DFT results

compound; symmetry; system; theory; volume per atom [Å^3/atom]
Sr2IrNi; No. 160; -; DFT-r2SCAN; 31
Cu2NiAl3; P4/mmm; -; PET-OMat-S (machine-learned potential); 13
NbW3S3Se5; No. 156; +1% biaxial strain in the (0001) plane; rev-vdW-DF2; 20
Zr2TiPtSe8; No. 10; at 4 GPa; r²SCAN+D3(BJ); 22